First-principles data

compound, space group, theory, result
YbB₂C, No. 135, r2SCAN, log moment slope with log volume -1.00; hydrostatic bulk modulus 155 GPa
Ca₂FeO₃Cl, No. 129, r²SCAN+U, distance to the next valence band of its spin 0.00 eV
C11H19ClNNbOSi, P-1, r²SCAN+rVV10, quadrupole coupling size (O) 3.75 MHz; highest NQR line (O) 1.01 MHz; field gradient Vzz (Cl) 10.2 ×10²¹ V/m²; field gradient's asymmetry (Cl) 0.58; quadrupole coupling size (Cl) 20.2 MHz; highest NQR line (Cl) 10.7 MHz
CaHfZrIr₂, No. 119, r2SCAN, plasma frequency 3.69 eV; rms Fermi velocity 4.14 ×10⁵ m/s; resistivity times mean free path 16.5 ×10⁻¹⁶ Ω m²; lowest plasma frequency 3.23 eV; highest plasma frequency 4.46 eV; resistivity times mean free path along best axis 12.1 ×10⁻¹⁶ Ω m²
MoNi₄Pd₃, No. 139, r2SCAN, mean Bader basin volume (Mo) 13.1 Å³; mean Bader basin volume (Ni) 11.0 Å³; mean Bader basin volume (Pd) 14.9 Å³
Er₂HfS₅, No. 62, r2SCAN, electron density of states mass 0.78 m_e; effective density of conduction states at 300 K 1.7e+19 per cm³; distance to the next conduction band 0.34 eV; hole mass 0.74 m_e; hole density of states mass 0.72 m_e; effective density of valence states at 300 K 1.5e+19 per cm³
SrNiF₅, No. 15, HSE06, calculated band gap 3.60 eV
CdS, R3m, r²SCAN+rVV10, elastic constant (C11) 85.7 GPa; elastic constant (C12) 55.2 GPa; elastic constant (C13) 47.6 GPa; elastic constant (C33) 94.6 GPa; elastic constant (C44) 13.8 GPa; elastic constant (C14) 1.5 GPa
BaAu₃Si, No. 129, r2SCAN, bulk modulus 79 GPa
Ba₂Zn₄In₃Ge, No. 115, r2SCAN, states at the Fermi level per eV per atom of its element (Ba 5d) 0.57; states at the Fermi level per eV per atom of its element (Zn 3d) 0.013; states at the Fermi level per eV per atom of its element (In 5s) 0.064; states at the Fermi level per eV per atom of its element (In 5p) 0.61; states at the Fermi level per eV per atom of its element (Ge 4s) 0.062; states at the Fermi level per eV per atom of its element (Ge 4p) 0.55
Pd9Au2Sn, P4/mmm, r2SCAN, resistivity times mean free path along worst axis 14.7 ×10⁻¹⁶ Ω m²
Pt3Bi4Te2, P31m, r²SCAN+rVV10, interband ε2 (0.5 eV) 117; interband ε2 (0.75 eV) 57; interband ε2 (1 eV) 41; interband ε2 (1.25 eV) 24; interband ε2 (1.5 eV) 22; interband ε2 (2 eV) 18
CaPd2Al10, Cmcm, r2SCAN, absorption of a small sphere in water (400 to 700 nm) 9.3 μm²/μm³; absorption of a small sphere in water (700 to 1350 nm) 2.8 μm²/μm³
UBrCl₂, No. 63, r²SCAN+rVV10, electron effective mass 1.20 electron masses
TiNi₆In, No. 123, r2SCAN, unscreened plasma energy of free electrons 3.05 eV; least unscreened plasma energy over polarisations 2.77 eV; lowest plasmon 13.56 eV; plasmonic quality −ε1/ε2 at 633 nm 0.49; sunlight absorbed by an opaque piece 35 %; daylight through a 10 nm film 17 %
Ta2B, I4/mcm, r2SCAN, interband ε2 (0.5 eV) 40; interband ε2 (0.75 eV) 30; interband ε2 (1 eV) 26; interband ε2 (1.25 eV) 25; interband ε2 (1.5 eV) 23; interband ε2 (2 eV) 20